Calculated properties

According to DFT (LDA), rutile-structured TiO<sub>2</sub> ((101) epitaxial film at a biaxial misfit strain of +3%, P1 phase) (remark: not checked against measurements) has a strain energy relative to the unstrained cell of 61.3 meV per formula unit and an average in-plane stress (tensile positive) of 9.7 GPa.